Simulation summary

Cr2 Mn1 Mo1 (space group R-3m) was studied in r2SCAN (remark: doubtful), where its computed band gap equals 0.00 eV.
Cu2 S1 Sc2 Se1 Te2 (space group C2) was studied in PBEsol, where its modulus of rigidity (Hill average) equals 32.58 GPa, its aggregate Young's modulus Y (VRH) equals 83.44 GPa, its VRH Poisson's ratio equals 0.281, its longitudinal sound velocity vl (polycrystalline) equals 4.308 km/s, its S-wave velocity of the polycrystalline material equals 2.379 km/s and its Debye temperature ΘD from the average sound velocity equals 285.9 K.
Nb2 Pt1 Si2 (space group Immm) was studied in PBEsol, where its bulk modulus K equals 221 GPa.
La1 P1 Se1 Sr1 (space group R3m) (+0.8% biaxial strain in the (0001) plane) was studied in r2SCAN, where its out-of-plane strain ε⊥ for the (0001) orientation equals -0.632 %.